DFT results

- Ba4 Mg3 [Cmmm], lead dopant on a magnesium site, 1/12 substitution: mBEEF (remark: doubtful: it includes the strain energy of another functional's geometry) substitution energy -1.43 eV